Ag2CdSe4 (I41/a)
functional: LAK
density of states within about 0.4 eV of the Fermi level: 0.300 states/eV per atom

Zr5VAu2 (P-4m2)
functional: SCAN+rVV10
remark: not the ground state
density of states within about 0.4 eV of the Fermi level: 0.748 states/eV per atom
spin polarisation near the Fermi level: -7.61 %
largest spin moment on one atom: 2.148 μB

Mo6SnGe (Pm-3)
functional: r2SCAN
density of states within about 0.4 eV of the Fermi level: 0.501 states/eV per atom
shear modulus (Hill average): 117.8 GPa
Young's modulus (Hill average): 303.5 GPa
highest zone-centre vibration of the computed cell: 251.5 cm⁻¹
energy of mixing from Mo3Ge and Mo3Sn in the Pm-3n structure: 18.62 meV/atom
Poisson's ratio (Hill average): 0.289

Sc3Hf2AlRh6 (Immm)
functional: LDA
density of states within about 0.4 eV of the Fermi level: 0.591 states/eV per atom